{"compound": "m-hafnium(IV) oxide", "system": "pair made of a fluorine-on-oxygen substitution and a lanthanum-on-hafnium substitution, charge -1, spin 1/2, on the O site with 3 Hf at a mean 2.08 Å, about C1 symmetry, nucleus: Hf with 6 O at 2.07 to 2.28 Å and 1 F at 2.12 Å, with the most spin", "method": "HSE06", "remark": "hardly checked against measurements for such a metal; this charge is never the stable one; the orbital term is left out, and may be large; the isotropic part lacks core polarization", "¹⁷⁷Hf principal hyperfine coupling constant (smallest in magnitude) [MHz]": 8.03, "intermediate-magnitude principal value of the ¹⁷⁷Hf hyperfine tensor [MHz]": -10.7, "principal component of A(¹⁷⁷Hf) with the largest absolute value [MHz]": -18.2}